Calculated properties

optB88-vdW//rev-vdW-DF2 predicts that the reaction TaI5* → TaI4* + I* on Al-terminated Al3Ta(110) precovered with 17.2 H per nm² (1.4 nm² cell) (remark: the same calculation in rev-vdW-DF2 missed its lab check on clean surfaces' barriers; the surface itself rearranges; it may split as it lands; the search may have missed a lower arrangement of the layer; may include a further rebuilding of the surface) has an activation barrier relative to the adsorbed reactant of 0.04 eV.